Simulation summary

We ran PBE+D3(BJ) on a nanosheet of tetragonal nickel selenide (P4/nmm) (3 ML) and found that its energy of cleavage is 0.89 J/m².
When a nanosheet of 2H-WSSe (P63mc) (3 ML) is calculated with DFT-LDA, the energy of cleavage is 0.26 J/m².
We ran PBE+D3 on a sheet of Sb2S3 (R-3m) (2 layers) and found that its energy of cleavage is 0.39 J/m².
When a nanosheet of tetragonal LaOBiS2 (2 ML) is calculated with PET-OMat-S+D3(BJ) (machine-learned potential), the energy of cleavage is 0.65 J/m².